First-principles data

Cd1 Hg2 S1 Te2 in Cmc21, (310) face
functional: r2SCAN+rVV10
γ_surf: 0.28 J/m^2